We ran PBEsol on NiAgSe₂S₂ in P2/m, monoclinic and found that its mean bond length between the Ag site and its 6 nearest neighbours is 2.638 angstrom.